Calculated properties

Compound & Case & Theory & Remark & out-of-plane IR intensity per cell [km/mol] \\
\hline
α-cristobalite SiO2(101) with 4.9 single silanols per nm² & band of the wag of SiH2 bonded to I and O (mixed with the bend of OH bonded to Si; one mode per cell) at the reacting site before the step O-SiH2I* + H2O → O-SiH2(OH)* + HI (earlier: SiH2I2 binds at O-H and loses I as HI), 1.6 nm² cell & GGA-PBEsol & not checked against measurements & 61 \\